Simulation summary

According to HSE06, a Si-on-Ti substitution in Ti₃Sn (space group Pm-3m) (substitution level 1/24) has a density of states within about 0.4 eV of the Fermi level of 0.857 states/eV per atom.
At the r2SCAN+SOC level, a Sn-on-In substitution in La₃Ir₈In (space group R3m) (substitution level 1/4) shows a density of states within about 0.4 eV of the Fermi level of 0.851 states/eV per atom.
According to r2SCAN+D3(BJ), In₄SSeTe₄ (space group Cm) has a density of states within about 0.4 eV of the Fermi level of 0.197 states/eV per atom.
At the AM05 level, N substituting for C (site 2 of 6) in Hf3Ta2NbC6 (space group Pmm2) (16.7% N) shows a density of states within about 0.4 eV of the Fermi level of 0.291 states/eV per atom.
According to r2SCAN+SOC, a neutral H interstitial in Ti3VGe4Si4 (space group C2) (36-atom cell) has a density of states within about 0.4 eV of the Fermi level of 0.320 states/eV per atom.
According to PBEsol, TiRuSi (space group Pnma) has a density of states within about 0.4 eV of the Fermi level of 0.594 states/eV per atom.
At the HSEsol level, a neutral In vacancy in InBi (space group Cmce) (supercell size: 32 atoms) shows a density of states within about 0.4 eV of the Fermi level of 0.479 states/eV per atom.
According to HSE06, neutral Ag on the Cu site (next to 2 Ag, 4 Cu, 2 Ni and 4 Sn) in NiAg₅Cu₆Sn₄ (space group Pm) (supercell size: 32 atoms) has a density of states within about 0.4 eV of the Fermi level of 0.240 states/eV per atom.
According to optB88-vdW, CaScSn₆ (space group P4/mmm) has a density of states within about 0.4 eV of the Fermi level of 0.457 states/eV per atom.
According to LAK, Sc₆Al₂N (space group Fm-3m) has a density of states within about 0.4 eV of the Fermi level of 0.821 states/eV per atom.
According to HISS, HfRu₂FeC (space group P4/mmm) has a density of states within about 0.4 eV of the Fermi level of 0.134 states/eV per atom.
At the HSE06 level, a Zr-on-Ca substitution in Ba₂CaMg₃ (space group P4/mmm) (25% Zr doping) shows a density of states within about 0.4 eV of the Fermi level of 0.801 states/eV per atom.
According to r2SCAN, a Zn-on-Pd substitution (site 4 of 4) in Pd₉GaSn₂ (space group P4/mmm) (5.56% Zn doping) has a density of states within about 0.4 eV of the Fermi level of 0.301 states/eV per atom.
At the OFR2 level, a Sb-on-Se substitution (site 9 of 9) in Ta₄MoSSe₉ (space group Cm) (substitution level 1/27) shows a density of states within about 0.4 eV of the Fermi level of 0.652 states/eV per atom.
At the PBEsol level, a Zn-on-Ti substitution in beta-Ti₃Au (space group Pm-3n) (substitution level 1/24) (remark: doubtful: the average over energy may be far from the value at the Fermi level itself, and can even change the other way) shows a density of states within about 0.4 eV of the Fermi level of 1.083 states/eV per atom.
At the HSEsol level, a Pb-on-Ti substitution (site 2 of 2) in D024 TiPd₃ (substitution level 1/12) shows a density of states within about 0.4 eV of the Fermi level of 0.236 states/eV per atom.
According to AM05, Pd4BiP (space group Cm) has a density of states within about 0.4 eV of the Fermi level of 0.384 states/eV per atom.
At the PBEsol level, Nb3WMo6 (space group P21/m) shows a density of states within about 0.4 eV of the Fermi level of 0.523 states/eV per atom.
According to LDA, Ga8Al3 (space group C2/m) has a density of states within about 0.4 eV of the Fermi level of 0.370 states/eV per atom.
At the r2SCAN+D3(BJ) level, LaSc₃I₄Br₄ (space group Cm) shows a density of states within about 0.4 eV of the Fermi level of 0.743 states/eV per atom.
At the vdW-DF2 level, a neutral native Sb interstitial in Sr₂Pd₄P₃Sb (space group P-4m2) (supercell size: 30 atoms) shows a density of states within about 0.4 eV of the Fermi level of 0.374 states/eV per atom.
According to HSE06, a neutral Ir vacancy (next to 8 Ir and 4 Rh) in Ir₃Rh (space group P4/mmm) (supercell size: 32 atoms) has a density of states within about 0.4 eV of the Fermi level of 0.749 states/eV per atom.
At the HSE06 level, a Sc-on-Zr substitution in Zr₂FeAl₃ (space group R-3m) (substitution level 1/8) (remark: doubtful: the run may have ended in a false, metastable or unconverged electronic or spin state) shows a density of states within about 0.4 eV of the Fermi level of 0.434 states/eV per atom, a spin polarisation near the Fermi level of 23.17 %, a net spin moment of the cell of 7.964 μB and a largest spin moment on one atom of 3.006 μB.
According to HSEsol, a Na-on-Nb substitution in Nb₄N₅ (space group I4/m) (25% Na doping) has a density of states within about 0.4 eV of the Fermi level of 0.081 states/eV per atom.